Q: What does ωB97M-V/SMD//B3LYP-D4 give for the Ge-Ge bond oxidation by aqueous H₂O₂ in wet etching of germanium (modeled as a Ge(GeH₃)₂(OH)-GeH₃ cluster) (3 further explicit waters, etchant at 1 mol/L, one-step oxidation) (remark: this method missed its lab check; probably too high, as this functional overestimates saddles with a long O-O bond)?
A: The electronic energy of the transition state relative to the separated reactants (2 Ge-O bonds form, Ge-Ge breaks, O-O breaks and 2 H transfers) is 104.6 kJ/mol.

Q: What does r2SCAN with HSE06 band edges give for a Mo-on-Y substitution in Al₃YN₄ (space group Cm, no. 8) (an ordered alloy) (remark: less sure for a partly filled d or f shell; an unsure finite-size correction; the host's gap may be too narrow)?
A: The E(+3/+2) - E_VBM is 1.17 eV and the E_CBM - E(+3/+2) is 2.54 eV.

Task: estimate the HSE06 result for tetragonal ZrO₂ in P42/nmc with La at 6.25% and Ga at 6.25% of the cation sites and O vacancies at 3.12% of the O sites for charge neutrality (stress-free, one quasi-random Zr28La2Ga2O62 cell) (remark: not checked against measurements; the tetragonal cell is distorted, and is tetragonal only on average).
Answer: one third of the trace of the optical dielectric tensor 4.59

Task: estimate the r2SCAN+rVV10 result for the reaction Ru(tmm)(CO)3 → C7H5O3Ru* + H* (by C-H scission; Ru(tmm)(CO)3 = tricarbonyl(trimethylenemethane)ruthenium) at a full inhibitor layer of acetic acid (bound by AcOH → C2H3O2* + ½ H2; 7.6 per nm²), less one molecule per cell, on clean Ru(0001) surface (1.57 nm² cell).
Answer: atoms-in-molecules (AIM) charge of the reacting Ru atom at the transition state 0.14 e, atoms-in-molecules (AIM) charge of the reacting C atom at the transition state -0.34 e and atoms-in-molecules (AIM) charge of the reacting H atom at the transition state 0.02 e